Simulation summary

At the r²SCAN+U level, SnV3O9 [Cc] shows a ΔHf of -2.22 eV per atom.